{"compound": "(101) face of alpha-cristobalite SiO2 carrying 4.9 hydroxyls per square nanometre as single silanols", "system": "C atom (in C8H21HfN2O; bonded to 2 H, N and C; one of 4 alike) of the adsorbed product of the step O-Hf(NEt2)3* + H2O → O-Hf(NEt2)2(OH)* + HNEt2 (earlier: Hf(NEt2)4 binds at O-H and loses NEt2 as HNEt2), adsorbate coverage of 0.61 per nm²", "method": "PBEsol ΔSCF on r2SCAN+rVV10 geometries", "remark": "its lab check passed, but had no case like this; the product may have lower forms", "core-level C 1s binding energy (from the vacuum level of the adsorbate-free surface, calibrated to one measured line) [eV]": 290.55}